Computed values

We ran PBE on HfZrNbNiSi4 (P1) (periodic 2/2 multilayer) and found that its average nearest-neighbor distance around Zr (CN = 8) is 2.818 Å.